{"compound": "NdNiRuAs2", "space_group": "P4/nmm", "system": "(112) surface", "method": "the study of adsorption in BEEF-vdW (on RPBE's structures)", "BEEF-vdW ensemble uncertainty in the O adsorption energy [eV]": 0.25}